- CaZn2P2 in P-3m1, (11-20) surface, 8.0 Å film: LAK electron affinity 2.69 eV